DFT results

TASK gives Ga substituting for As near the interface of HfO2 on GaAs(110) (3.1 Å into the GaAs from interface 1, the upper (110) face of GaAs against HfO2, at a site bonded to 4 Ga) (remark: one site in one model; the same calculation in HSE06 missed its lab check) a trap energy ET − EV for the 0/-2 transition, with respect to the GaAs valence band of 0.55 eV.

HSE06 predicts that O_i near the Al2O3/GaAs(001) interface with Ga termination (0.5 Å into the GaAs from interface 2, the lower cation-terminated (001) face of GaAs against Al2O3, bonded to 1 As + 1 Ga at charge 0, bonded to 1 Al + 2 Ga at charge -2) (remark: one site in one model; a metastable level; its depth differs with its charge; this method missed its lab check) has a trap energy ET − EV for the -1/-2 transition, with respect to the GaAs valence band of 0.31 eV, a (-1/-2) charge transition level below the CBM of GaAs of 0.93 eV, an ε(-1/-2) − E_VBM, a-Al2O3 of 3.08 eV and a (-1/-2) charge transition level below the CBM of amorphous Al2O3 of 2.36 eV.

HISS gives interstitial H near the interface of pseudomorphic In0.5Ga0.5P on GaAs(001) (0.4 Å into the GaAs from interface 1, bonded to 1 P at charge +1, bonded to 1 Ga at charge -1) (remark: one site in one model; a metastable level in HSE06; the same calculation in HSE06 missed its lab check) a trap energy ET − EV for the +1/0 transition, with respect to the GaAs valence band of 1.49 eV.